hybrid DFT (HSE06) predicts that an oxygen vacancy near the a-SiO₂/β-Ga₂O₃(010) interface (site 3.7 Å inside β-Ga₂O₃, measured from interface 1, coordinated by 3 Ga) (remark: one site in one model; this method missed its lab check) has a transition level above valence band of β-Ga2O3 (+2/0) of 3.08 eV, a transition level below conduction band of β-Ga2O3 (+2/0) of 1.11 eV, a transition level above valence band of amorphous SiO2 (+2/0) of 3.55 eV and a transition level below conduction band of amorphous SiO2 (+2/0) of 3.92 eV.